Calculated properties

With r2SCAN, we obtain for the (In_Zn–N_O) defect complex in ZnO (charge 0, C3v symmetry, local vibrational mode: the 2nd highest of 2, 2-fold degenerate) (remark: its lab check passed, but had no case like this) a harmonic frequency of 626 cm-1, a harmonic vibrational frequency ω calculated with the smaller number of displacements used for comparing DFT functionals of 629 cm-1 and a ν̃_harm (¹⁴N → ¹⁵N at the defect's N) of 609 cm-1.

With r2SCAN+rVV10 with HSE06 band edges, we obtain for O_Sb in Al₄Sb₃As in P4̄3m (ordered alloy, elemental reference states for all atomic chemical potentials) (remark: not checked against measurements) a defect formation energy at mid-gap of -1.87 eV and a lowest-formation-energy charge state at midgap of -1 e.

With DD-RSH-CAM, we obtain for Bi on the Ce site in cubic ceria (remark: a charge may not be stable; this method missed its lab check on levels) a 0–0 transition energy for electron capture starting from charge state 0 of 3.42 eV, a Franck–Condon shift for electron capture at charge 0 of 1.07 eV, an avg. phonon energy (e⁻ capture at q = 0) of 54 meV, a lower bound on the Huang–Rhys factor S for electron capture in charge state 0 of 20.1, a classical nonradiative multiphonon (NMP) barrier for electron capture in charge state 0 of 1.28 eV and an emission maximum assuming radiative electron capture by a center of charge 0 of 2.35 eV.

With HSE06 on r2SCAN geometries, we obtain for a metal with a share of the trapped electrons at an O vacancy (charge 0) in amorphous oxide with a metal composition of In:Ga:Zn = 1:3:2 (remark: such values missed their lab check; a learned potential made the glass; some sites include a lasting rearrangement of the glass) a ⁷¹Ga QCC magnitude (C_Q), max. of 35 sites where the metal is Ga of 31.6 MHz, a 1σ site-to-site scatter of the unsigned ⁷¹Ga quadrupole coupling C_Q (e²qQ/h) for 35 sites where the atom in question is Ga of 6.5 MHz, a mean absolute ⁷¹Ga quadrupolar coupling constant C_Q for the 32 GaO_3 sites of 20.0 MHz and a mean absolute ⁷¹Ga quadrupolar coupling constant C_Q for the 3 GaO_4 sites of 14.7 MHz.

With r2SCAN+rVV10 + transition-state theory with a kT/h prefactor, we obtain for the C_2O≡Si• center near the SiO₂/3C-SiC(001) interface (0.7 Å into the 3C-SiC from interface 1, total charge 0, reaction: Si• + H2 → Si-H + H) (remark: one path at one site in one model; the same calculation in HSE06 missed its lab check) a log10 of the forward rate constant (s⁻¹) from the ZPE-corrected barrier at 125 °C of 5.6 and a log10 of the forward rate constant (s⁻¹) from the ZPE-corrected barrier at 400 °C of 8.8.

Calculations on La-doped antipolar orthorhombic Pbca HfO₂ with 6.25% La on the cation sites and 1.56% charge-compensating O vacancies on the O sites (Hf₃₀La₂O₆₃ SQS supercell, one configuration, matched to the polar phase's (111) plane at 0% biaxial strain, own lowest-energy orientation) with LDA (remark: not checked against measurements) yield a shortest cell edge in the pseudocubic setting of 4.980 Å, an intermediate-length cell edge in the pseudocubic setting of 5.039 Å and a longest pseudocubic lattice parameter of 5.206 Å.

Calculations on the band of the wag of NH2 bonded to Hf and Si (the higher in wavenumber of 2 such; one mode per cell) at the reacting site after the step N-H* + N-Hf(NH2)3* → (N)2Hf(NH2)2* + NH3 (earlier: HfCl4 binds at N-H and loses Cl as HCl, then NH3 replaces the grafted group's Cl with NH2, releasing HCl (three times)) on β-Si3N4(0001) with 6.0 NH2 and 6.0 NH per nm² (1.5 nm² cell) with PBEsol (remark: not checked against measurements; the product may have lower forms) yield an infrared band strength per cell for out-of-plane polarisation of 0.8 km/mol.

Calculations on the (N_Si–Sn_Si) defect complex in Si (spin state with total moment 0 μB for defect charge +1 and 1 μB for defect charge 0) with r2SCAN (remark: such energies were too low in their lab check) yield a vertical transition energy for radiative electron capture, initial charge state +1 of 0.27 eV, a vertical optical transition energy for electron ionization at q = 0 of 0.63 eV, a vertical optical emission energy, defect to valence band, charge 0 before capture of 0.15 eV and a Franck-Condon photoionization energy for hole release from charge +1 of 0.50 eV.

With r2SCAN, we obtain for the (100) surface of Rh2Si in Pnma (Co2Si-type structure, axes b < a < c, 16.4 Å slab, relaxed in the 1×1 cell, cut between atomic planes 0.72 Å apart, with Rh outermost on both sides, on one of the slab's two faces, for the outermost Rh atom) a d_min(Rh–Si), lower of 2 distinct values of 2.319 Å and a nearest-neighbor Rh–Si distance (larger of 2 distinct values) of 2.372 Å.

Calculations on the (Sn_In–Hᵢ) defect complex in CuAu-type GaInAs₂ (In and Ga in alternate (001) planes (the real alloy is mostly random), charge 0, atom: Sn with 1 H at 1.83 Å and 4 As at 2.61 to 2.88 Å, part of the defect) with PBEsol ΔSCF on r2SCAN geometries (remark: such values missed their lab check, which had only other elements; one k-point can split like atoms by about 0.3 eV) yield a Sn 3d core-level binding energy shift relative to substitutional Sn on the In site in charge state +1 of -0.63 eV.

With RPBE on r2SCAN geometries, we obtain for K_Si in NiSi in Pnma (element-rich limits at μi = μi(pure element) or where a vacancy formation energy reaches zero, other compounds neglected) (remark: not checked against measurements) a heat of solution of bulk potassium at the Ni-rich limit of 3.71 eV and a heat of solution of bulk potassium at the Si-rich limit of 4.64 eV.

With r2SCAN on r2SCAN+rVV10 geometries, we obtain for a surface O atom (bonded to 2 Hf, and to Sn of the adsorbate; 0.1 Å above the adsorbate-free surface's top heavy atom) beside the adsorbed product of the step Sn(NMe2)4 → Sn(NMe2)3* + NMe2* on clean m-HfO₂(1̄11) (0.76 nm⁻² coverage) (remark: the product may have lower forms) a Bader atomic charge q(O) in the electronic ground state of -1.27 e and an atoms-in-molecules (AIM) charge on O with the core vacancy present and its charge counted of -0.78 e.

Calculations on the first transition state in the aqueous cleavage of the Ge-O bond of Ge(GeH3)3-OGeH3 (a cluster model of germanium's native oxide) by H3PO4 (3 further explicit waters, etchant at 1 mol/L, associative path; at this point: Ge-O forms) with ωB97M-V/SMD//B3LYP-D4 yield a Wiberg index of the scissile Ge–O bond to the leaving group of 0.54, a charge of the central Ge in Knizia's intrinsic atomic orbital scheme of 0.39 e and a net atomic charge of the leaving O from IAO population analysis of -0.75 e.

Calculations on the intermediate in the aqueous oxidation of the Ge-Ge bond of Ge(OH)3-GeH3 (a cluster model of germanium) by H2O2 with HCl (3 further explicit waters, etchant at 1 mol/L, its parts already together, multistep oxidation; at this point: with the bond broken and nothing in its place) with B3LYP-D4/C-PCM yield a Ge-Ge bond distance (bond to the leaving group) of 4.166 Å.

With optB88-vdW//rev-vdW-DF2, we obtain for the reaction MoO2(acac)2* + O* → MoO2(acac)* + CH3C(O)2CHC(CH3)O* on Mo(111) (acac: acetylacetonate) (remark: the same calculation in rev-vdW-DF2 missed its lab check; the saddle is only one stage's, and another may be higher; the barrier may be too low, as DFT didn't follow the whole path; DFT didn't follow the whole path) a reaction barrier referenced to the separately adsorbed reactants of 1.29 eV.

With r2SCAN on HSE06 geometries, we obtain for the (B_C–Ge_C) defect complex in cubic diamond (C) (charge 0, spin 1/2, about C3v symmetry, nucleus: C with 4 C at 1.52 to 1.56 Å, 4.23 Å from the atom with the most spin, mean of 3 alike) an atomic spin population (Voronoi partitioning) of 0.018 electrons.

Calculations on Zn_Bi in Aurivillius-phase Ta₂Bi₂SrO₉ in Cmc2₁ with r2SCAN yield a number of unpaired spins in charge state +3 of 0.0, a number of unpaired spins in charge state +2 of 1, a number of unpaired spins in charge state -1 of 0.0 and an on-site magnetic moment of Zn in the +2 charge state, integrated over the PAW sphere of 0.01 Bohr magnetons.

With HSE06 on r2SCAN geometries, we obtain for an O atom (bonded to 4 In; 3.46 Å from the defect) at interstitial H (charge +1; as a hydroxyl; nearest metals In at 2.4 Å, In at 2.6 Å, In at 2.7 Å, Ga at 2.8 Å and Ga at 2.8 Å) in amorphous oxide with a metal composition of In:Ga:Zn = 4:1:1 (remark: such values missed their lab check; a learned potential made the glass; includes a lasting rearrangement of the glass) a ¹⁷O QCC (C_Q) of -1.88 MHz.

With r2SCAN, we obtain for an O atom (neighbours Ga at 1.88 Å (which has 4 O), In at 2.27 Å (5 O), In at 2.28 Å (6 O), In at 2.30 Å (6 O)) in amorphous In-Ga mixed oxide with a molar In-to-Ga ratio of 2:1 (pristine structure from quench run 5) (remark: not checked against measurements; a learned potential made the glass) an O 1s binding energy shift in the initial-state approximation, relative to the O mean in the pristine film of 0.56 eV.

With PBEsol, we obtain for an isolated Al adatom on Rh(100) (remark: the same calculation in r2SCAN+rVV10 missed its lab check on barriers) a minimum activation energy for surface diffusion by hopping of 1.006 eV and an E_exch, barrier for swapping with a top-layer atom of 1.448 eV.

With PBE0-D3(BJ)/SMD//B3LYP-D4 with 12 explicit outer waters, we obtain for the binding of F⁻ to [Ba(H₂O)₉]²⁺ in water to give [BaF(H₂O)₇]⁺ and 2 H₂O (remark: the same calculation in ωB97M-V/SMD missed its lab check; the method's mean absolute error on like measurements is 3.3 log units) a log₁₀ K_bind (25 °C) of 4.0.

With HISS, we obtain for a Ga dangling bond (backed by two As and one O) with Si in place of the Ga near the interface of Al2O3 on Ga-terminated GaAs(001) (0.7 Å into the GaAs from interface 1, the upper cation-terminated (001) face of GaAs against Al2O3) (remark: one site in one model; a hybrid's energy for a metal is a doubtful reference; not checked against measurements) a passivation reaction energy (negative if exothermic) exchanging atoms with Si and α-Ga (Fermi level at mid-gap of GaAs) of 0.92 eV.

Calculations on the reaction O-SiH2I* + OH → O-SiHI* + H2O (hydrogen abstraction by a radical; following O-H* + SiH2I2 → O-SiH2I* + HI; the grafted Si is bonded to one O of the surface) on (101)-oriented alpha-cristobalite SiO₂ with a silanol number of 4.9 OH/nm2 (all single silanols) (in-plane supercell area of 1.63 nm²) with rev-vdW-DF2//r2SCAN+rVV10 (remark: not checked against measurements; no other adsorption site was searched) yield an energy change on reactant adsorption (adsorbed minus separated) of -0.47 eV.

Calculations on the (Si_B–Vac_N) defect complex in c-BN (charge -1, spin 1/2, about C1 symmetry, nucleus: Si with 3 N at 1.89 to 1.97 Å and 3 B at 2.00 to 2.14 Å, part of the defect, 2.14 Å from the atom with the most spin) with HSE06 yield an atomic spin population (Voronoi partitioning) of 0.188 electrons, a PAW-sphere s spin population of the atom of -0.003 electrons, an atomic p spin population ρp (PAW sphere) of 0.082 electrons and a d-orbital spin population in the atom's PAW sphere of 0.046 electrons.

Calculations on Tc_Al in alpha-Al₂O₃ in R3̄c (charge 0, spin 1, about C1 symmetry, nucleus: Tc with 6 O at 2.00 to 2.06 Å, part of the defect and with the most spin) with DD-PBE0 on HSE06 geometries (remark: transition-metal guests' couplings missed their lab check; the orbital term is left out, and may be large) yield an isotropic ⁹⁹Tc hyperfine coupling a of -389 MHz and a ⁹⁹Tc dipolar hyperfine constant b (A∥ = a + 2b) of 73.9 MHz.

Calculations on polar Pca2₁ HfO₂ with cation-site fractions of 12.5% Al and 6.25% Mo (zero stress, one Hf₂₆Al₄Mo₂O₆₄ special quasirandom structure (SQS)) with PBEsol (remark: not checked against measurements) yield an average ion-clamped dielectric constant ε∞ of 5.23.

With r2SCAN+rVV10, we obtain for one H2O molecule in hydrogenated amorphous silicon carbonitride (SiCN:H) with 21% H (modelled as Si46N32C26H28) (at one cell's bottleneck, in a ring of 8 Si, 4 C and 4 N atoms, centred 1.68 Å from the nearest atom of the undisturbed glass, closest contact H to N 1.52 Å, at the transition state) (remark: the glass is a bond-switching model; for the intact gas, which may also react with the glass) a net Bader charge on the molecule of -0.08 e, a maximum intramolecular bond length d_max of 1.005 Å, a maximum atomic displacement of the glass of 0.42 Å and an E_strain (glass) of 0.53 eV.

Calculations on an O atom (neighbours Ga at 1.81 Å (which has 4 O), In at 2.08 Å (5 O), In at 2.26 Å (5 O); 2.54 Å from the defect) at an O vacancy (charge 0; the missing O was bonded to 2 In and 1 Ga; nearest metals Ga at 1.5 Å, In at 1.8 Å, In at 2.3 Å, Ga at 3.4 Å and Ga at 3.4 Å) in amorphous In-Ga mixed oxide with a molar In-to-Ga ratio of 1:2 with LAK on r2SCAN geometries (remark: such values missed their lab check; a learned potential made the glass) yield a ¹⁷O QCC (C_Q) of 5.84 MHz and a quadrupolar asymmetry of 0.36.

With rev-vdW-DF2, we obtain for Rh in place of one Co atom 3.0 Å below the Co/Si-terminated CoSi(100) surface a Rh height above the topmost atoms of the clean surface of -3.02 Å, a Rh displacement from the ideal lattice site of 0.02 Å, a distance from the rhodium atom to its nearest silicon neighbor of 2.38 Å, a distance from the rhodium atom to its nearest cobalt neighbor of 2.71 Å, a net Bader charge of Rh of -1.07 e and a maximum displacement of the host atoms of 0.12 Å.

With ωB97M-V//ωB97X-D3(BJ), we obtain for the gas-phase dissociation BCl2(hmds)⁺ → BCl2 + hmds⁺ (rearranged) (hmds: bis(trimethylsilyl)amido) (remark: not checked against measurements) a dissociation energy D_0 of 2.75 eV.

Calculations on an O vacancy with two H inside, in amorphous InGaO (cation ratio In:Ga = 1:5) with HISS (remark: a learned potential made the glass; not checked against measurements) yield a SD across sites of the lowest single-hop Ea (2 M–H → M–H + OH, charge state 0) of 0.25 eV.

With HSE06 on r2SCAN geometries, we obtain for the recoil ejection of Si(OH)2 from the surface of Si₀.₅Ge₀.₅ (100) (2×1) dimer-reconstructed surface, one H per dimer atom, with 13.1 extra O/nm² (Si(OH)₂ launched as a whole along the outward normal, its Si having 2 bonds to surface O and lying 1.80 Å below the outermost atom, 1.22 nm² surface cell, T = 0 K) (remark: not checked against measurements) a frozen-fragment dissociation energy for loss of neutral Si(OH)₂ of 9.85 eV.